First-principles data

With DD-PBE0 on HSE06 geometries, we obtain for interstitial Mo in alpha-Al2O3 [R-3c] (charge +2, spin 1, about S6 symmetry, nucleus: Mo with 6 O at 2.07 Å and 2 Al at 2.30 Å, part of the defect and with the most spin) (remark: transition-metal guests' couplings missed their lab check; the orbital term is left out, and may be large) a ⁹⁵Mo Fermi-contact hyperfine constant of 113 MHz and an anisotropic ⁹⁵Mo hyperfine constant b (A∥ = a + 2b) of 11.3 MHz.
With rev-vdW-DF2, we obtain for Ag_4 adsorbed on pristine rutile TiO2(110) (lowest form found, unreacted with the surface) (remark: the same calculation in r2SCAN+rVV10 missed its lab check; depends on the slab's thickness) a binding energy per atom relative to isolated adatoms (positive = bound) of 0.85 eV, an energy required to detach a single atom from the cluster onto the bare surface as an isolated adatom of 0.68 eV, an energy per atom relative to the bulk metal of 1.09 eV, an average binding energy per atom of the supported cluster, free-atom reference (positive = bound) of 1.67 eV and a fragmentation energy into adsorbed clusters of 2 and 2 atoms of 0.47 eV.
With r2SCAN+rVV10//rev-vdW-DF2, we obtain for Sc(acac)3 adsorbed on Al/Sc-terminated Al3Sc(111) precovered with 15.3 Al per nm² (2.03 nm² cell, acac: acetylacetonate) (remark: the same calculation in rev-vdW-DF2 missed its lab check on clean surfaces; the surface itself rearranges; an adsorbed state may be short-lived) an E_ads (negative if bound) of -2.04 eV.
Calculations on surface Cl-transfer reaction between Al(N(CH3)2)3* and CuCl* yielding Al(N(CH3)2)3Cl* and Cu* on Al/Cu-terminated η2-CuAl(001) (b < c < a) with rev-vdW-DF2 yield a r(Cu···Cl) of the scissile bond in the transition structure of 3.46 Å, a length of the forming Al-Cl bond in the transition state of 2.42 Å, a magnitude of the imaginary vibrational wavenumber at the saddle point, slab kept rigid of 57 cm-1, a transition-state net Bader charge of the adsorbate of -1.79 e and a ΔZPE‡ (forward) of 0.02 eV.
With r2SCAN+rVV10 on r2SCAN geometries, we obtain for interstitial Co in Si-rich a-SiN:H (13 at.% H) (charge +1, Fermi level at mid-gap, mean over cells' lowest sites) (remark: not checked against measurements; the glass is a bond-switching model; the glass settled further in some cells) a solution energy with bulk cobalt as the reference state of 1.43 eV and an E_sol (ref. free Co atom) of -3.46 eV.
With RPBE on r2SCAN geometries, we obtain for substitutional In on the Ta site in amorphous TaB2 (mean over sites) (remark: not checked against measurements; a learned potential made the glass; sites were chosen for an easy hop of the host's atom) a binding energy with an adjacent tantalum vacancy, positive when binding is favorable of 0.48 eV.
Calculations on Nb replacing Ga (Nb_Ga) in α-gallium(III) nitride (charge +1, 1 unpaired electron, no free-carrier scattering, 1e20 defects/cm³, averaged over directions) with HSE06 (partly with r2SCAN force constants) + T-matrix and Boltzmann transport (remark: the same calculation in r2SCAN missed its lab check on dopants that give free carriers; the defect's scattering is probably a little low; leaves out scattering by the defect's spin or reorientation; from a small supercell, whose images affect the defect strongly) yield a relative decrease in lattice thermal conductivity κL at 300 K of 56 % and an additional thermal resistivity at 300 K of 5.2 m K/kW.
Calculations on an O atom (bonded to 1 In and 2 Ga at 1.85 to 2.11 Å) in amorphous InGaO_x (In/Ga = 1/1) (defect-free, quenched sample 7) with r2SCAN with semicore states (remark: such values missed their lab check; a learned potential made the glass) yield an electric quadrupole coupling constant C_Q of the O-17 nucleus of 6.16 MHz.
Calculations on the gas-phase ligand exchange TaH3Cp2 + AlCl3 → TaH3CpCl + AlCpCl2 with ωB97M-V//ωB97X-D3(BJ) yield a quantum tunnelling correction factor at 100 °C from the Eckart model for the highest transition state of 1, a quantum tunnelling correction factor at 200 °C from the Eckart model for the highest transition state of 1, a quantum tunnelling correction factor at 300 °C from the Eckart model for the highest transition state of 1 and a quantum tunnelling correction factor at 400 °C from the Eckart model for the highest transition state of 1.
Calculations on CH3CH2I* dissociation to CH3CHI* + H* on PF3/Rh(111) with 3.0 PF3 species/nm² (1.01 nm² cell) with harmonic transition-state theory on r2SCAN+rVV10//rev-vdW-DF2 (remark: the same calculation in rev-vdW-DF2 missed its lab check on clean surfaces' barriers; the barrier may be too high, as the path starts above the reactants' lowest state; any barrier to entering the layer is left out; only an estimate, as no saddle converged; the slab's lower magnetic state isn't used; may be too fast, as any rise to the separated fragments isn't counted; a reactant or product has no intact minimum; further bonds break past the saddle) yield a base-10 logarithm of the reaction probability per incident gas molecule at 300 °C, if not blocked by the layer of 0.0.
Calculations on Cu substituting for Al at the Al core of a 90° Shockley partial in aluminum arsenide [F-43m] (Burgers vector 1/6⟨112⟩, line along ⟨110⟩, glide plane (111), core structure: glide set, with the double-period reconstruction, one defect per 16.1 Å of line) with HSE06 on r2SCAN geometries (remark: the same calculation in r2SCAN missed its lab check in Si) yield a segregation energy to the dislocation for charge state 0, sign chosen so that positive means attraction of 2.23 eV.
With DFT-HSE06, we obtain for an O vacancy with added N near the interface of amorphous Al2O3 on amorphous InGa3Zn2O8 (0.4 Å into the amorphous Al2O3 from interface 2) (remark: one site in one model; includes a wider rearrangement of the stack; a lower structure may be missing; the defect moves or rebonds away from this site; an unsure charge correction; not checked against measurements) a passivation reaction energy referenced to N2 molecules, with the Fermi level at mid-gap of amorphous InGa3Zn2O8 (negative = exothermic) of 0.40 eV and a reaction energy of passivation by NH3 with release of 3/2 H2, Fermi level at midgap of amorphous InGa3Zn2O8 (negative = exothermic) of 1.52 eV.